Q: What does PBEsol ΔSCF on r²SCAN+rVV10 geometries give for a surface Ru atom (bonded to 9 Ru, and to N of the adsorbate; 0.1 Å above the adsorbate-free surface's top heavy atom) beside reacted SiMe3(NHSiMe3) (split into C5H16NSi2 (on Ru) and CH3 (on Ru)) on bare Ru(0001) (coverage 0.99 per nm²) (remark: its lab check passed, but had no case like this; other products may be lower)?
A: The Ru 3d5/2 XPS peak position on a Fermi-referenced binding-energy scale calibrated with one measured line is 279.85 eV and the Ru 3d5/2 binding energy shift relative to the substrate peak is -0.14 eV.

Q: What does PBEsol ΔSCF on r²SCAN+rVV10 geometries give for a surface Ru atom (bonded to 6 Al and 4 Ru, and to N of the adsorbate; 0.3 Å above the adsorbate-free surface's top heavy atom; one of 2 alike) beside intact adsorbed ZrCp(NMe2)3 on clean RuAl(110) slab (surface coverage 1.00 nm⁻²) (remark: its lab check passed, but had no case like this; its calibration, in a metal, may not carry over)?
A: The Ru 3d5/2 XPS peak position on a Fermi-referenced binding-energy scale calibrated with one measured line is 278.97 eV.